According to PBEsol+D3, a neutral Se interstitial (Se_i) in K3BiAs6Se12 [#147] (44-atom supercell, elemental reference states) (remark: doubtful: it includes the strain energy of another functional's geometry) has a formation enthalpy of 0.31 eV.
At the r2SCAN level, neutral Cu at an interstitial site (Cu_i) in Cs2Rb2OBr2 [#139] (35-atom supercell, elemental reference states) shows a formation enthalpy of 2.54 eV.